1. orthorhombic FeB (iron monoboride) (Cmcm, #63), (100) surface plane, slab thickness = 7.1 Å: HSE06 theoretical E_gap 0.00 eV; vs experiment: bulk FeB (Pnma): band gap = 0 eV (a metal, no gap)
2. monoclinic FeBi2F8 (C2/m, #12): HSE06 theoretical E_gap 3.15 eV
3. Ti6Ga2N (P4/mmm), Hg substituting for Ga, 1 in 8: LDA D(E) averaged from about 0.4 eV below to about 0.4 eV above EF 1.056 states/eV per atom
4. rhombohedral LaIrAl2 (R3m, #160), substitutional Co impurity at the Ir site (Co_{Ir}), 1 of 16 replaced: r2SCAN substitutional energy 1.87 eV
5. tetragonal Rb4OBr2(001) slab (I4/mmm, #139), slab thickness = 8.5 Å: r2SCAN E_surf 0.09 J m⁻²
6. monoclinic ScTl5S4 (C2/m, #12), sheet, 1L: r²SCAN+rVV10 ionisation energy 4.48 eV
7. rhombohedral ordered Mg0.5Cd0.5Te (R3m, #160), substitutional Ga impurity at the Mg site (Ga_{Mg}) (site 1 of 2), 1 of 8 replaced: PBEsol substitutional energy 1.87 eV
8. tetragonal Cs2MnF2Cl4(100) slab (I4/mmm, #139), slab thickness = 13.8 Å: HISS net spin moment 0.33 Bohr magnetons per atom
9. trigonal MgPbSnSe3(11-20) slab (P3m1, #156), slab thickness = 8.3 Å: PET-OMAD-S (machine-learned potential) E_surf 0.35 J m⁻²
10. orthorhombic Ni5Si2 (Cccm, #66), neutral Ni vacancy (V_{Ni}) (12-fold site), 28-atom supercell: SCAN+rVV10 D(E) averaged from about 0.4 eV below to about 0.4 eV above EF 0.543 states/eV per atom
11. trigonal La2Pt6Zn (P-3m1, #164): HSE06 D(E) averaged from about 0.2 eV below to about 0.2 eV above EF 0.251 states/eV per atom
12. tetragonal Au5Sn4(101) slab (I4/m, #87), slab thickness = 11.3 Å: HSE12 theoretical E_gap 0.00 eV